Simulation summary

LDA predicts that a (110)-oriented surface of Na2LiCoH6 [Fm-3m] (slab thickness = 7.4 Å) has an ionization energy of 4.32 eV.
WC gives P_N in anti-ReO3-type Na3N (1-in-8 replacement) a density of states within about 0.4 eV of the Fermi level of 0.587 states/eV per atom.
PET-OMat-S (machine-learned potential) predicts that neutral v_W in WVS3Se [Imm2] (24-atom simulation cell, with respect to the elemental phases) (remark: doubtful: it includes the strain energy of another functional's geometry) has a formation energy of 6.24 eV.
PET-OMat-S (machine-learned potential) gives a (100)-oriented surface of ordered W0.75Mo0.25C [Imm2] (slab thickness = 7.2 Å) a surface energy of 3.62 J/m².